Computed values

[r2SCAN] Ag3Ga8 intermetallic in Pm-3m: CIELAB lightness L* = 92, CIE a* = 1, b* (CIELAB color) = 1, CIELAB chroma = 2